Computed values

Within LDA, tetragonal P42/nmc ZrO2 with N occupying 3.12% of anion sites and compensating V_O on 1.56% of O sites (pseudomorphic to the polar phase's (001) plane biaxially strained by 0%, adopting its own minimum-energy orientation, Zr32O61N2 cell) (remark: not checked against measurements) is found to have a shortest edge of the pseudocubic cell of 5.020 Å, a middle edge of the pseudocubic cell of 5.022 Å and a longest edge of the pseudocubic cell of 5.208 Å.

Within PBE0-D3(BJ)/SMD//B3LYP-D4 with 12 explicit outer waters, the aqueous half-reaction [MoO2F3(OH)]²⁻ + e⁻ ⇌ [MoO2F3(OH)]³⁻ (remark: the method's mean absolute error on like measurements is 0.19 V) is found to have a standard reduction potential vs SHE of -0.53 V.

Within r2SCAN ΔSCF on r2SCAN+rVV10 geometries, a C atom (in CH3; bonded to 3 H, and to 3 Mo of the surface; one of 2 alike) of reacted InMe3 (split into CH3In (on Mo) and 2 × CH3 (on Mo)) on clean Mo(110) (surface coverage 0.89 nm⁻²) (remark: not checked against measurements; other products may be lower) is found to have a core-level C 1s binding-energy shift (relative to C bonded to 3 H and In in gaseous InMe3, after adding the adsorbate-free surface's work function) of -0.52 eV, an initial-state part of the C 1s shift (relative to C bonded to 3 H and In in gaseous InMe3, after adding the adsorbate-free surface's work function) of 2.19 eV and a final-state (screening) part of the C 1s shift (relative to C bonded to 3 H and In in gaseous InMe3, after adding the adsorbate-free surface's work function) of -2.71 eV.

The reaction Ta(NMe2)5 → Ta(NMe2)4* + NMe2* (dissociative adsorption) on clean Ru(0001) (slab model with a 1.01 nm² lateral cell) was studied in r2SCAN+rVV10 (remark: not checked against measurements; other bonds change too), where its reaction energy (from the separated reactants to the product) equals -2.54 eV.